| Crystal | Functional | Remark | Decadic logarithm of the reaction rate constant in cm³ per molecule per second at 100 °C in the high-pressure limit | Decadic logarithm of the reaction rate constant in cm³ per molecule per second at 200 °C in the high-pressure limit | Decadic logarithm of the reaction rate constant in cm³ per molecule per second at 300 °C in the high-pressure limit | Decadic logarithm of the reaction rate constant in cm³ per molecule per second at 400 °C in the high-pressure limit |
|---|---|---|---|---|---|---|
| gas-phase ligand-exchange reaction SiH2I2 + Al(CH3)3 → SiH2ICH3 + Al(CH3)2I | transition-state theory with Eckart tunneling on r2SCAN-D4//ωB97X-D3(BJ) | not checked against measurements | -24.8 | -22.8 | -21.4 | -20.4 |